DFT results

r²SCAN with semicore states predicts that an O atom (bonded to 1 Ga and 2 Zn at 1.80 to 1.97 Å) in amorphous InGaZnO4 of low density (5.53 g/cm³) (defect-free, quenched sample 1) (remark: such values missed their lab check; a learned potential made the glass; the sign means little, as η is near 1) has a C_Q (e²qQ/h) of ¹⁷O of 4.53 MHz.